First-principles data

* Ba2PtGa (R3m), (11-20) surface, 6.7 Å film: r2SCAN computed E_gap 0.00 eV
* V2Pd5 (C2/c, monoclinic), (001) facet, 10.5 Å thick: HISS computed E_gap 0.00 eV